First-principles data

crystal & system & theory & remark & alloy formation energy referenced to the corresponding Sn2SeS3 and Hf2SeS3 sheets [meV atom⁻¹] \\
\hline
HfSn3Se2S6 & sheet & PET-OMat-S (machine-learned potential) & doubtful: the cell and its end members may not have kept one structure & 27.40 \\